Calculations on AlHf4C2Se [P-6m2, no. 187] with HSE06 yield a theoretical band gap of 0.0 eV. Calculations on a (0 1 0)-oriented surface of Fe9Ge [C2/m, no. 12] (6.0 Å thick film) with HSE12s yield a theoretical band gap of 0.0 eV. With BEEF-vdW, we obtain for Al4Cu2Ti3 [C2/m, no. 12] a theoretical band gap of 0.0 eV. Calculations on a (1 1 0)-oriented surface of InPt2Sc [Fm-3m, no. 225] (11.5 Å thick film) with BLYP yield a theoretical band gap of 0.0 eV. With HSE06, we obtain for a (0 1 0)-oriented surface of ordered Ga0.75Al0.25As0.5Sb0.5 [Cm, no. 8] (4.2 Å thick film) a theoretical band gap of 2.1 eV. With OFR2, we obtain for the (100) surface of MgRh2Ni [I-4m2] (7.5 Å film) a theoretical band gap of 0.0 eV. Calculations on RhV4 [C2/m, no. 12] with r²SCAN yield a theoretical band gap of 0.0 eV. Calculations on MoMgCa2O6 [Fm-3m, no. 225] with r2SCANh yield a theoretical band gap of 3.2 eV.